Computed values

Formula  Space group  Theory  E_form [eV per atom]
Na2Zn2Se3  C2/c  r²SCAN+rVV10  -1.0
ZrAl3-type Pd3In  I4/mmm  r2SCAN  -0.5
Ca4AsI5  C2/m  HSE06  -1.7
Mn3Pd5  Cmmm  r2SCAN  -0.5